Simulation summary

Task: estimate the r²SCAN molecular dynamics result for one impact of a neutral 8 eV He atom on W(100) without adsorbates (incident along the normal, on a line that passes 0.19 Å from W 1.5 Å below the top and 0.21 Å from W 4.7 Å below the top, slab at 0 K, depths below the host's highest atom, negative above it) (remark: one trajectory, not a mean).
Answer: distance from the projectile to its nearest atom (at 22.7 fs) 1.49 Å, distance from the projectile to its nearest atom (at 27.7 fs) 1.74 Å, distance from the projectile to its nearest atom (at 31.8 fs) 1.76 Å, distance from the projectile to its nearest atom (at 35.5 fs) 2.09 Å, distance from the projectile to its nearest atom (at 42.5 fs) 3.08 Å and distance from the projectile to its nearest atom (at 46 fs) 3.65 Å